DFT results

cubic SrTiO3 in Pm-3m, substitutional Re impurity at the Ti site
functional: r²SCAN
dNN(Re–O) at q = +3: 1.87 Å
Re off-site displacement, q = +3: 0.00 Å
dNN(Re–O) at q = +1: 1.93 Å
Re off-site displacement, q = +1: 0.00 Å
dNN(Re–O) at q = 0: 1.98 Å
Re off-site displacement, q = 0: 0.00 Å

hydroxylated (-111) surface of monoclinic HfO2 with 2.3 terminal OH/nm² and 2.3 bridging OH/nm², band of the bend of OH bonded to two Hf (the lower in wavenumber of 2 such; 3 modes per cell) at the reacting site before the step O-H* + TiCl4 → O-TiCl3* + HCl, lateral cell size 1.3 nm²
functional: r2SCAN+rVV10
remark: such values missed their lab check in r2SCAN+rVV10
intensity-weighted mean harmonic frequency: 933 1/cm
harmonic frequency with H replaced by D: 677 1/cm